First-principles data

## Al5ScN6 (P31m, no. 157)
optB86b-vdW results
remark: doubtful: it includes the strain energy of another functional's geometry
formation energy: -1.62 eV/atom

## Bi5SbSe3Te6 (Cm, no. 8)
HSE06+D3(BJ) results
remark: doubtful: it includes the strain energy of another functional's geometry
formation energy: -0.27 eV/atom

## AuHS (Aem2, no. 39)
r2SCAN+D3(BJ) results
formation energy: -0.18 eV/atom

## Ru2PbBaO6 (P3m1, no. 156)
LAK results
remark: doubtful: it includes the strain energy of another functional's geometry
formation energy: -1.66 eV/atom

## InAg5Au6 (Immm, no. 71)
AM05 results
remark: doubtful: it includes the strain energy of another functional's geometry
formation energy: -0.08 eV/atom

## BaTiO3 (C2221)
mBEEF results
remark: doubtful: it includes the strain energy of another functional's geometry
formation energy: -3.41 eV/atom
measured: BaTiO3 (P4mm): formation enthalpy -1659.8 kJ/mol, or -3.4405 eV/atom (298 K)

## Ni2SnSe3 (P-3m1, no. 164)
WC results
remark: doubtful: it includes the strain energy of another functional's geometry
formation energy: -0.28 eV/atom

## Ta2MoO6 (P42/mnm)
r2SCAN+rVV10 results
formation energy: -2.66 eV/atom

## Pt5Sc2Ge (Pbam, no. 55)
HSE06 results
formation energy: -1.10 eV/atom

## CoNiZnGe (F-43m)
MACE-MPA-0 (machine-learned potential) results
formation energy: -0.17 eV/atom

## SnAg2Se3 (Cmc2_1, no. 36)
PET-OMat-S (machine-learned potential) results
formation energy: -0.25 eV/atom

## Al3Cr2 (P4_132, no. 213)
PBEsol results
formation energy: -0.10 eV/atom
measured: Cr0.4Al0.6 (alloy): formation enthalpy -3.6 kcal/mol

## TaKCsBr4I2 (I-4m2, no. 119)
PET-MAD-S 1.6 (machine-learned potential) results
formation energy: -1.48 eV/atom

## RuV5 (Cmmm, no. 65)
PET-OMAD-S (machine-learned potential) results
formation energy: -0.22 eV/atom

## MgScRuIrZn2 (P1)
PET-OMat-S (machine-learned potential) results
formation energy: -0.34 eV/atom

## PdAgO2 (P2/m)
WC results
remark: doubtful: it includes the strain energy of another functional's geometry
formation energy: -0.32 eV/atom

## Mn2Ga2Si (P-3m1)
SevenNet-0 (machine-learned potential) results
formation energy: -0.25 eV/atom

## AgSeO3 (P2_1/m, no. 11)
HSE06+D3(BJ) results
remark: doubtful: it includes the strain energy of another functional's geometry
formation energy: -0.28 eV/atom

## AgCaAsO4 (I-4, no. 82)
r2SCAN results
remark: doubtful: it includes the strain energy of another functional's geometry
formation energy: -1.75 eV/atom

## ordered Y2Hf0.5Zr0.5As2.5P0.5 (Cm, no. 8)
r2SCAN results
formation energy: -1.65 eV/atom

## Ni3Sc2Y (P4/mmm, no. 123)
PBEsol results
formation energy: -0.44 eV/atom

## Ta4Ba5O15 (P-3m1, no. 164)
PBEsol results
formation energy: -3.15 eV/atom

## Hf3Pd4Si4 (Immm)
HSE06 results
formation energy: -0.97 eV/atom

## BaCaLa (P4/nmm)
BEEF-vdW results
remark: doubtful: it includes the strain energy of another functional's geometry
formation energy: 0.06 eV/atom